Simulation summary

Q: What does r²SCAN+rVV10 give for intermetallic KCaBi [P4/nmm]?
A: The formation energy is -0.9 eV/atom.

Q: What does r²SCAN+U give for the scandium aluminum zirconium oxide ScAlZrO5 [Pbam] (spin polarisation off)?
A: The formation energy is -3.6 eV/atom.